Compound  Space group  Case  Method  Principal ¹³C hyperfine coupling constant of smallest magnitude [MHz]  ¹³C hyperfine principal value A2 (intermediate in magnitude) [MHz]  ¹³C hyperfine principal value Azz (largest in magnitude) [MHz]  Core contribution to A_iso(¹³C) [MHz]
carbon (C)  Fd-3m, #227  Al_C-Be_C complex, charge 0, spin 1/2, about Cs symmetry, nucleus: C with 4 C at 1.53 to 1.55 Å, 2.41 Å from the atom with the most spin  HSE06 hybrid DFT  11.9  12.3  25.2  -4.52